a-SiO2 slab with 4.1 surface OH per nm², (cyclopentadienyl)tris(dimethylamido)hafnium adsorbed on a full inhibitor layer of methanesulfonic acid (bound by MeSO3H + OH* → CH3SO3* + H2O; 3.4 per nm²), less one molecule per cell,, 1.45 nm² surface unit cell
functional: r²SCAN+rVV10
remark: one patch of a glass that a learned potential made; the slab has a lower form
nearest-neighbor distance from the molecule's H to inhibitor O: 2.45 Å
height of the precursor's Hf relative to the undisturbed layer's topmost non-H atom: 1.6 Å
net Bader charge of the adsorbed molecule: 0.03 e

a-Si3N4 with an areal density of 4.3 per nm² for NH2 and 4.3 per nm² for NH, tricarbonyl(1,3-cyclohexadiene)ruthenium adsorbed on a full inhibitor layer of acetic acid (bound by AcOH + NH2* → C2H3O2* + NH3; 4.3 per nm²), less one molecule per cell,, 1.16 nm² surface unit cell
functional: r²SCAN+rVV10
remark: one patch of a glass that a learned potential made; the slab has a lower form
nearest-neighbor distance from the molecule's H to inhibitor O: 2.44 Å
height of the precursor's Ru relative to the undisturbed layer's topmost non-H atom: 0.9 Å
net Bader charge of the adsorbed molecule: -0.01 e